Calculated properties

Formula & Symmetry & Case & Functional & Remark & Result \\
\hline
α-cristobalite SiO2(101) with 4.9 single silanols per nm² & - & O atom (in C2H6O2Sb; bonded to H and Sb; accepting an H bond from O, donating an H bond to O) of the adsorbed product of the step O-Sb(OEt)2* + H2O → O-Sb(OH)(OEt)* + EtOH (earlier: Sb(OEt)3 binds at O-H and loses OEt as EtOH), coverage 0.61 per nm² & r2SCAN ΔSCF on r2SCAN+rVV10 geometries & its lab check passed, but had no case like this; the product may have lower forms & O 1s CLS in the initial-state approximation, relative to the substrate peak 0.15 eV \\
clean Cu(100) single-crystal surface & - & ordered monolayer of the carboxylic acid C13H10O2 (R-COOH → RCOO* + ½ H2, R = biphenyl-4-yl), 4.51 molecules per nm², 2 per cell & rev-vdW-DF2 & not checked against measurements & energy of reaction per attached molecule starting from the unfunctionalised substrate and the gas (negative if downhill) -1.61 eV; monolayer formation energy per unit area from the uncoated surface and the gas (negative if favourable) -7.3 eV/nm²; work function Φ of the uncoated substrate 4.81 eV \\
cubic HfN & Fm3̄m & in tension along [111], other stresses relaxed & RPBE & - & Cauchy stress at 1% tensile strain 2.99 GPa; Cauchy stress at 2.5% tensile strain 7.33 GPa; Cauchy stress at 5% tensile strain 14.2 GPa; Cauchy stress at 7.5% tensile strain 21.0 GPa; Cauchy stress at 10% tensile strain 28.0 GPa; Cauchy stress at 12.5% tensile strain 34.9 GPa \\
Pbcn ZrO₂ (100) slab in vacuum (6 cation layers) & - & indexed on a 5.0 × 5.6 × 5.2 Å cell, with 1 × (O replaced by 2 F) on each face per 29 Å² cell & one-shot HSE06 on r2SCAN+rVV10 orbitals and geometries & not checked against measurements; the Pbcn crystal isn't quite a minimum; the bare film is only metastable & total-energy change per oxygen atom of the bare film replaced by 2 F, with uptake of HF and release of H₂O (exothermic if negative) -2.880 eV; shift in bulk-based ionization potential from the bare-slab value (averaged over both surfaces) 1.13 eV \\
hydroxylated bixbyite In₂O₃(111) substrate with 3.4 × 10¹⁴ bridging OH groups/cm² & - & C atom (in C2H6GaO; bonded to 3 H and C) of the adsorbed product of the step O-GaEt2* + H2O → O-GaEt(OH)* + C2H6 (earlier: GaEt3 binds at O-H and loses Et as C2H6), coverage 0.56 per nm² & r2SCAN on r2SCAN+rVV10 geometries & the product may have lower forms & ground-state q_Bader(C) 0.04 e; net Bader charge of the core-ionized carbon atom, core-hole charge included -1.08 e; extra electrons in the adsorbate's Bader volumes with the core hole relative to the ground state (overestimate of charge transfer) 0.13 \\
decomposition of N₂H₄* to NH₂NH* + H* on the (321) surface of molybdenum precovered with ethylbenzene at 1.2 molecules per square nanometer & - & 1.67 nm² cell, PhEt: ethylbenzene & harmonic transition-state theory on optB88-vdW//rev-vdW-DF2 & the same calculation in rev-vdW-DF2 missed its lab check on clean surfaces' barriers & log₁₀ of the forward rate constant k_f (s⁻¹) at 200 °C 8.5; log₁₀ of the forward rate constant k_f (s⁻¹) at 300 °C 9.3; log₁₀ of the forward rate constant k_f (s⁻¹) at 400 °C 9.9; log10 of the reverse reaction rate per site in s⁻¹ at unit coverages and 300 °C -1.9 \\
NH₂/NH-terminated β-Si₃N₄(101̄0) with 4.5 NH₂ nm⁻² and 4.5 NH nm⁻² & - & surface Si atom (bonded to 3 N, and to S of the adsorbate; 1.7 Å below the adsorbate-free surface's top heavy atom) beside the adsorbed product of the step NH2* + H2S → SH* + NH3, coverage 0.76 per nm² & r2SCAN+rVV10 & the product may have lower forms & smallest bond length d(Si–N) 1.73 angstrom; largest bonded Si–N distance 1.74 angstrom; surface–adsorbate Si–S bond length 2.15 angstrom \\
cyclo[CH(O)CH₂CH₂CHCHCH₂CH₂CH](ads) + O(ads) → cyclo[CCH(O)CH₂CH₂CHCHCH₂CH₂](ads) + OH(ads) on Ir(100) & - & - & RPBE//rev-vdW-DF2 & - & activation energy relative to the separately adsorbed reactants 0.66 eV \\
4H-CSi & - & phosphorus–magnesium complex (P_Si–Mg_Si), 4H polytype, charge +1, spin 1, on the quasi-cubic site of Si and the quasi-cubic site of Si, about C1 symmetry, nucleus: Mg with 4 C at 2.08 to 2.15 Å, part of the defect, 2.15 Å from the atom with the most spin & DD-PBE0 on HSE06 geometries & the isotropic part lacks core polarization & isotropic HFCC of magnesium-25 6.39 MHz; axial component b of the ²⁵Mg hyperfine tensor (A_∥ = A_iso + 2b) 1.67 MHz \\
H diffusion along the coincidence interface of Cu(111) with N-terminated wurtzite AlN(000-1) & - & matched at 13:9 surface cells, rotated by 13.9°, AlN strained by -2.2% and -2.2% & DFT (r2SCAN) & this method missed its lab check; an idealized interface; some host atoms leave their sites in the lowest form; the cell's two interfaces act on each other across the thin layer & energy difference between interstitial H and the most stable state of H there 0.07 eV \\
bilayer of GaSe-type Ga2SSe (Se-Ga-Ga-S from the bottom) on SnS2 in AbC BccB stacking & - & sites lettered from the bottom, anions in capitals, strained to a common lattice & DFT (LDA) & not checked against measurements & energy relative to AbC AbbA stacking 0.82 meV per unit cell; perpendicular distance between facing atomic planes of neighbouring layers 2.981 angstrom; change in electrostatic potential from the bottom vacuum to the top vacuum -94.9 mV; wavenumber of the rigid-layer shear mode 17.7 cm⁻¹; LB mode frequency (rigid-layer approximation) 31.5 cm⁻¹ \\
Au(100) + 5.9 F/nm² (adsorbed on the bare surface) & - & reaction HF(g) → F(surface) + 1/2 H2(g), 1.34 nm² cell & RPBE//r2SCAN+rVV10 & r2SCAN+rVV10 missed its lab check & mean reaction energy between zero coverage and this coverage 1.16 eV \\